Computed values

K3Na3Cd3SnPb2S12 in C2 was studied in TPSSh (remark: doubtful: it includes the strain energy of another functional's geometry), where its energy of mixing from KNaCdSnS4 and KNaCdPbS4 in the I-4 structure equals 0.135 meV/atom.